Within r²SCAN, Zr5SbP2 (I4/mcm) is found to have a states at the Fermi level of 0.45 per eV per atom.
Mo6W3NbTa2 (Immm) was studied in r²SCAN, where its states at the Fermi level equals 0.47 per eV per atom.
V3Y2Ge4 (P21/c) was studied in r²SCAN, where its states at the Fermi level equals 0.38 per eV per atom.
MnV3Nb2 (P63/mmc) was studied in r²SCAN, where its states at the Fermi level equals 0.51 per eV per atom.
Within r²SCAN, ZnPd5Mg6 (Immm) is found to have a states at the Fermi level of 0.32 per eV per atom.
Within r²SCAN, InZrPt2 (Pmmn) is found to have a states at the Fermi level of 0.56 per eV per atom.
Within r²SCAN, AlSc7 (Fm-3m) is found to have a states at the Fermi level of 0.85 per eV per atom.
Within r²SCAN, PaRh2Pt (P4/mmm) is found to have a states at the Fermi level of 0.80 per eV per atom.
Hf8C3N3S2 (P-3m1) was studied in r²SCAN, where its states at the Fermi level equals 0.26 per eV per atom.
Within r²SCAN, BaPd2Si (Cmcm) is found to have a states at the Fermi level of 0.39 per eV per atom.
Within r²SCAN, AlGaRh2 (Pmma) is found to have a states at the Fermi level of 0.27 per eV per atom.
Bi3Pt4Ba2Sb (P-4m2) was studied in r2SCAN+rVV10, where its states at the Fermi level equals 0.52 per eV per atom.